{"formula": "Bi2SnBa2", "sg": "Immm", "case": "(001) face, 10.2 Å film", "xc": "r2SCAN+D3(BJ)", "remark": "doubtful: it includes the strain energy of another functional's geometry", "surface energy [J/m2]": 0.81}